Calculated properties

Pd2NiGe4(11-20) surface in No. 166, 5.8 Å film | HSE06 hybrid DFT (remark: doubtful) | density of states within about 0.2 eV of the Fermi level: 0.281 states/eV per atom
VNICl3, S substituting for Cl (site 3 of 3) in a sheet, 5.56% S | HSE06 hybrid DFT (remark: doubtful) | ionization energy: 7.3 eV
TaSn2S4Se2 in No. 164, aluminum substituting for tin, 1 in 8 | HSE06+D3(BJ) (remark: doubtful: it includes the strain energy of another functional's geometry) | substitution energy: -1.0 eV
Mg2Cd3AgCu2 in No. 21 | r2SCAN meta-GGA | density of states within about 0.4 eV of the Fermi level: 0.250 states/eV per atom
Hf2TaAu(110) surface in No. 123, 4.7 Å film | r2SCAN meta-GGA | surface energy: 2.0 J/m2
InGaAl4As6 in No. 6, neutral antisite gallium on the aluminum sublattice (site 2 of 4), 24-atom cell | HSE06 hybrid DFT | calculated widest gap near the Fermi level: 1.758 eV | calculated gap between filled and empty levels: 1.758 eV
Be2GeSiAs4 in I-4 | DFT (PBEsol) | mean electron effective mass: 0.30 m_e
BaAlP2O8 in P-3m1, neutral O vacancy (4-fold site), 36-atom cell, from the pure elements | WC (remark: doubtful: it includes the strain energy of another functional's geometry) | formation energy: 0.7 eV